{"compound": "NH₂NH adsorbed on Mo(110) with an Cl precoverage of 8.9 nm⁻²", "system": "supercell area of 1.12 nm²", "method": "rev-vdW-DF2", "remark": "the layer rearranges into a higher form than its reference, and a lower one may exist", "nearest surface Mo distance from adsorbate N [Å]": 2.13, "N-H bond length of the adsorbed species [Å]": 1.03, "N–N bond length in the adsorbate [Å]": 1.44}